Calculated properties

Formula	System	Method	Binding energy (positive if they attract) (Fermi level at the host's own trapped hole's level) [eV]	Binding energy (positive if they attract) (Fermi level at mid-gap) [eV]	Binding energy (positive if they attract) (Fermi level at the conduction band's bottom) [eV]	Binding energy (positive if they attract) (between neutral defects) [eV]
m-HfO2	lutetium–fluorine defect pair (Lu_Hf–F_O)	HSE	0.11	0.50	0.34	5.54